Calculated properties

Y3MgIn2 (Cmmm)
functional: r2SCAN
superconducting temperature at other mu star (0.10): 0.00 K
superconducting temperature at other mu star (0.16): 0.00 K

InNb<sub>3</sub>(PO<sub>4</sub>)<sub>6</sub> (R3, no. 146)
functional: r2SCAN
remark: signs depend on the cell's orientation
second-harmonic coefficient (d33): -2.18 pm/V
second-harmonic coefficient (d11): -1.46 pm/V
second-harmonic coefficient (d22): 1.03 pm/V
second-harmonic coefficient (d31): 0.73 pm/V